Simulation summary

Within r²SCAN, ordered BeCd0.5Zn0.5TeSe [Cm, No. 8] is found to have a mixing enthalpy with respect to Cm Be2CdZnTe4 and Cm Be2CdZnSe4 of 27.30 meV/atom.